formula & case & theory & remark & mean initial-state chemical shift in O 1s binding energy with respect to the same sites in the defect-free host [eV] \\
\hline
low-density amorphous InGaZnO$_4$ (4.75 g/cm³) & 13 O atoms (those within 4 Å of the defect) at interstitial H (charge -1; as H on metal; nearest metals Ga at 1.6 Å, In at 2.6 Å, Zn at 2.7 Å, In at 3.4 Å and Ga at 3.6 Å) & DFT (r2SCAN) & not checked against measurements; a learned potential made the glass; usually not the lowest form at this charge; without the cell's charged background, about 0.2 eV higher per unit of positive charge & -0.17 \\